Calculated properties

Formula	Case	Method	Transition-state Rh–O bond length for the bond being broken [angstrom]	Imaginary frequency of the transition state (magnitude, rigid slab) [cm-1]	q_Bader(ads) at the TS [e]	E_ZPE(TS) − E_ZPE(IS) [eV]
reaction RhO(cod)* → Rh(cod)* + O* on Rh(111)	cod: 1,5-cyclooctadiene	rev-vdW-DF2	2.25	52	-0.37	-0.02